Q: What does r2SCAN+rVV10 give for the etch step (*CH2)SiF2(CH3) + HF(g) + NH3(g) → *CH3 + NH3(g) + SiF3(CH3)(g) (HF breaking the last Si-C back bond, with NH3 as the proton's relay) on (101)-oriented α-cristobalite SiO₂ with 4.9 single surface silanol groups per square nanometer (1.63 nm² slab model) (remark: the saddle covers only a later part of the step)?
A: The transition-state imaginary frequency ν‡ (lower limit) is 894 1/cm.

Q: What does r2SCAN+rVV10 give for the etch step (*N)2SiF2 + HF(g) → (*N)SiF3 + *NH (HF breaking the Si-N back bond, with a neighbouring group of the surface as the proton's relay; once the site has reacted with 1 HF; the site also has a dative bond to *NH) on a-Si₃N₄ with 4.3 NH₂/nm² and 4.3 NH/nm² (at the Si that starts bonded to F at 1.64, F at 1.68, N at 1.86, N at 1.96 and N at 1.97 Å, whose 1.86 Å bond breaks, 1.16 nm² cell) (remark: one patch of a glass that a learned potential made; one site of one small amorphous model; the surface is metastable, as it has a lower form; so low a frequency is only rough)?
A: The transition-state imaginary frequency ν‡ (lower limit) is 132 1/cm.

Task: estimate the r2SCAN+rVV10 result for the reaction SiH2Br2(g) → SiH2Br* + Br* (dissociative adsorption) at two bonded surface atoms (bare Si and bare Si) on otherwise hydrogen-terminated Si(110) surface (lateral cell size 1.25 nm²) (remark: so low a frequency is only rough).
Answer: transition-state ν_imag (lower bound) 43 1/cm

Q: What does r2SCAN+rVV10 give for the etch step Br2(g) → Br (on 1 Mg) + Br (on 1 O) (Br2 breaking its Br-Br bond) on bare MgO(100) (1.41 nm² cell) (remark: so low a frequency is only rough)?
A: The transition-state imaginary frequency ν‡ (lower limit) is 31 1/cm.

Q: What does r2SCAN+rVV10 give for the reaction O-H* + BCl3 → O-BCl2* + HCl (first ligand exchange) on non-crystalline InGaZnO₄ bearing 6.9 surface OH groups per nm² (lateral cell size 1.16 nm²) (remark: one patch of a glass that a learned potential made; other bonds change too; the saddle covers only part of the step; so low a frequency is only rough)?
A: The transition-state ν_imag (lower bound) is 134 1/cm.

Task: estimate the r2SCAN+rVV10 result for the reaction Sb (adatom) + As (top layer) → Sb (top layer) + As (adatom) (an adatom's exchange into the top layer) on bare AlAs(110) (lateral cell area of 1.36 nm²).
Answer: lower bound on the magnitude of the imaginary frequency at the transition state 58 1/cm

Task: estimate the r2SCAN+rVV10 result for the etch step PF3(g) → F (on 1 Al) + PF2 (on 1 Al and 1 O) (PF3 breaking its P-F bond) on clean α-Al₂O₃(0001) surface (1.37 nm² slab model) (remark: so low a frequency is only rough).
Answer: transition-state imaginary frequency ν‡ (lower limit) 119 1/cm

Q: What does r2SCAN+rVV10 give for the etch step (*Si)2(*SiH)Ge(OH) + H2O(g) + H2O(g) → (*Si)(*SiH)Ge(OH)2 + *SiH + H2O(g) (H2O breaking the Ge-Si back bond, with a second H2O as the proton's relay) on Si0.5Ge0.5(100)-(2×1), with one H on each dimer atom (at the Ge that starts bonded to O at 1.81, Si at 2.40, Si at 2.41 and Si at 2.46 Å, whose 2.41 Å bond breaks, 1.22 nm² cell) (remark: one random arrangement of the alloy)?
A: The transition-state imaginary frequency ν‡ (lower limit) is 1039 1/cm.

Q: What does r2SCAN+rVV10 give for the etch step (*NH)2(*O)Si(OH) + HCl(g) → (*NH)2(*O)SiCl + H2O(g) (HCl replacing OH) on a-Si₂N₂O with coverages of 1.7 nm⁻² for NH₂, 3.4 nm⁻² for OH and 3.4 nm⁻² for NH (Si site with initial bond lengths Si-O 1.62, 1.66 Å and Si-N 1.70, 1.73 Å, breaking the 1.62 Å bond, 1.18 nm² cell) (remark: one patch of a glass that a learned potential made; one site of one small amorphous model; the surface is metastable, as it has a lower form; so low a frequency is only rough)?
A: The transition-state imaginary frequency ν‡ (lower limit) is 150 1/cm.

Task: estimate the r2SCAN+rVV10 result for the reaction NH2(g) + H* → NH3(g) (abstraction by a radical) at a surface Si atom on (0001)-oriented 4H-SiC with its surface capped by H atoms (lateral cell size 0.98 nm²) (remark: so low a frequency is only rough).
Answer: transition-state ν_imag (lower bound) 186 1/cm

Task: estimate the r2SCAN+rVV10 result for the etch step *ZrF5 + HCl(g) → *ZrF5-Cl + H (on 1 O) (HCl splitting its H-Cl bond) on fluorinated monoclinic ZrO2(-111), with 18.0 F per nm² (1.33 nm² slab model) (remark: the surface is metastable, as it has a lower form; so low a frequency is only rough).
Answer: transition-state imaginary frequency ν‡ (lower limit) 27 1/cm

Q: What does r2SCAN+rVV10 give for the etch step (*Ge)SiH2F + H2O(g) → *GeH + SiH2F(OH)(g) (H2O breaking the last Si-Ge back bond) on Ge(111), with one H on each top Ge atom (1.25 nm² cell) (remark: so low a frequency is only rough)?
A: The transition-state imaginary frequency ν‡ (lower limit) is 104 1/cm.